Simulation summary

We ran PET-MAD (a learned potential) on O on Ru–Rh–Ru(0001) under -4% strain and found that its O adsorption energy at 1/4 ML is -3.41 eV, its O adsorption energy from 1/4 to 1/2 ML is -3.30 eV, its O adsorption energy from 1/2 to 1 ML is -2.17 eV and its upright O vibration at 1/4 ML is 553 cm⁻¹.
When the In-doped a-Ti$_{0.50}$Si$_{0.50}$/Si contact (sample 1, dopant on Si site 1 in plane 2, with 4 Si neighbors) is calculated with PET-MAD (a learned potential, unrelaxed), the segregation energy from the bulk is -0.341 eV.
We ran r²SCAN (our DFT code, on a learned potential's structure) on a (11$\bar{2}$1) GB in Ru and found that its specific resistance is 0.4112 fΩ m².
We ran HSE06 (CP2K, on a learned potential's structure) on P migration along Si³⁺–O–Si³⁺ at the Si(110)/SiO$_{2}$ interface (model E, across site 21, ∠Si–O–Si = 139°) and found that its formation energy relative to the atom in crystalline Si is 4.06 eV and its energy change in the hop is 0.814 eV.
We ran HSE06 (VASP, on a learned potential's structure, mesh: 3) on O migration along the Si⁰–Si²⁺–CH$_{2}$ path (CH$_{2}$ substituting for O) at the Si(001)/SiO$_{2}$ interface (model A, entry 12, Si–Si bond length 2.33 Å, Si–O–Si bond angle 138°) and found that its energy change in the hop is 1.23 eV and its migration barrier is 3.31 eV.
When chemisorbed O on 1 ML Pd/Ru(0001) strained by +1.2% is calculated with the mean of r²SCAN and BEEF-vdW, the O adsorption energy at 1/4 ML is -0.78 eV, the O adsorption energy from 1/4 to 1/2 ML is -0.227 eV, the O adsorption energy from 1/2 to 1 ML is 1.01 eV, the change in work function at 1/4 ML is 0.95 eV, the upright O vibration at 1/4 ML is 443 cm⁻¹ and the energy of swapping the top two layers under oxygen is -0.079 eV/atom.
We ran HSE06 (VASP, on a learned potential's structure) on Ge hopping along O-Si⁴⁺-O at a Si(110)/SiO2 interface, model A (around 8: Si-O-Si 129° and 153°) and found that its energy change in the hop is -0.147 eV and its migration barrier is 0.49 eV.
When the S-doped a-Ti$_{0.50}$Si$_{0.50}$/Si contact (sample 23, dopant on Si site 1 in plane 2, with 4 Si neighbors) is calculated with r²SCAN (VASP, relaxed), the segregation energy from the bulk is -0.992 eV, the shift of the electron barrier is -0.384 eV and the volume added by the dopant is 0.369 Å³.
We ran r²SCAN (our DFT code) on an O adlayer on a monolayer Mo film atop Pt on Re(0001) under an imposed strain of -2% and found that its O adsorption energy at 1/4 ML is -4.02 eV, its O adsorption energy from 1/4 to 1/2 ML is -4.27 eV, its O adsorption energy from 1/2 to 1 ML is -3.81 eV and its upright O vibration at 1/4 ML is 538 cm⁻¹.
When Si migration along the O–Ir–O path (Ir replacing Si⁴⁺) at the Si(110)/SiO$_{2}$ interface (model D, around site 29, Si–O–Si angles of 158° and 144°) is calculated with hybrid DFT (HSE06), the formation energy relative to the atom in crystalline Si is -0.546 eV and the energy change in the hop is -0.929 eV.
When oxygen on two atomic layers of tungsten supported on the (110) face of vanadium is calculated with PET-MAD (a learned potential), the O adsorption energy at 1/4 ML is -4.65 eV, the O adsorption energy from 1/4 to 1/2 ML is -4.76 eV, the O adsorption energy from 1/2 to 1 ML is -4.16 eV and the upright O vibration at 1/4 ML is 548 cm⁻¹.
We ran PET-MAD (a learned potential) on a Σ5(310) grain boundary in Cu with substitutional S at the loose site and found that its segregation energy per defect is -0.527 eV and its excess volume is 1.17 Å.
When P-doped a-Ti$_{0.50}$(Si,Ge)0.50/Si$_{0.5}$Ge$_{0.5}$ contact sample 16 (dopant on Si site 1, layer 1, coordination: 2 Ti + 3 Si) is calculated with r²SCAN (VASP, relaxed), the segregation energy from the bulk is -1.03 eV, the shift of the electron barrier is -0.170 eV and the volume added by the dopant is -1.13 Å³.
We ran PET-MAD (a learned potential, unrelaxed) on the B-doped a-Ti$_{0.50}$Si$_{0.50}$/Si contact (sample 9, dopant on Si site 4 in plane 4, with 4 Si neighbors) and found that its segregation energy from the bulk is -0.149 eV.
We ran PET-MAD (a learned potential) on aluminum diffusion via Si⁰-Si³⁺-O in the rough Si(001)/SiO$_{2}$ interface model (entry 17, d(Si-Si) = 2.35 Å, ∠Si-O-Si = 140°) and found that its energy change in the hop is -0.156 eV and its migration barrier is 0.87 eV.
We ran a tunnelling model on HSE06 + spin-orbit coupling on the As-doped a-Ti$_{0.50}$Si$_{0.50}$/Si contact (sample 11, dopant on Si site 1 in plane 4, with 4 Si neighbors) and found that its log10 of the contact resistivity in Ω cm² is -9.39.
We ran PET-MAD (a learned potential) on a Σ5(210) boundary in copper modeled in a 2-fold cell containing a roomy-site vacancy and carbon in interstice 2 and found that its segregation energy per defect is -0.208 eV, its boundary energy is 1.40 J/m² and its excess volume is 0.856 Å.
We ran r²SCAN (VASP, relaxed) on an amorphous Ti$_{0.50}$(Si,Ge)0.50 contact on Si$_{0.5}$Ge$_{0.5}$ (sample 10) with Ga in place of the plane-1 Si atom at site 1 (adjacent to 2 Ti, 2 Ge and 1 Si) and found that its segregation energy from the bulk is -0.724 eV, its shift of the electron barrier is 0.0291 eV and its volume added by the dopant is -0.909 Å³.
We ran r²SCAN (our DFT code, relaxing) on a Σ11(113) copper grain boundary with carbon occupying interstice 1 and sulfur replacing the host atom at the spacious site and found that its segregation energy per defect is -0.302 eV, its boundary energy is -0.554 J/m², its excess volume is 2.12 Å and its specific resistance is 0.908 fΩ m².
We ran CCSD(T) at the basis limit on the insertion of CHF into H3Si-GeH3 and found that its insertion barrier is 6.61 kJ/mol, its reaction energy is -317.70 kJ/mol and its singlet-triplet gap of the attacker is 66.52 kJ/mol.
We ran PET-MAD (a learned potential) on the Si(2+)→S→Si(4+) diffusion step of Pb (rough Si(001)/SiO$_{2}$ interface, S in place of O, across site 26, θ(Si-O-Si) = 159°) and found that its formation energy relative to the atom in crystalline Si is 0.547 eV and its energy change in the hop is 0.217 eV.
We ran PET-MAD (a learned potential) on a Σ17(410) grain boundary in W with O at interstitial site 1 and found that its segregation energy per defect is -4.18 eV and its excess volume is 0.382 Å.
When P for Si in plane 2 (site 2, with 1 Ti and 4 Si as neighbours) at a contact of amorphous Ti0.50Si0.50 on Si, sample 7 is calculated with DFT (r2SCAN), the volume added by the dopant is 3.47 Å³, the energy left once the dopant is taken out is 0.014 eV and the volume change left once the dopant is taken out, in size is 2.1 Å³.
We ran HSE06 (our DFT code, free layers: 2, k points: 12, layers: 4) on oxygen on Be(0001) at -4.5% strain and found that its O adsorption energy at 1/4 ML is -3.57 eV, its O adsorption energy from 1/4 to 1/2 ML is -2.94 eV, its O adsorption energy from 1/2 to 1 ML is 0.632 eV and its change in work function at 1/4 ML is 0.41 eV.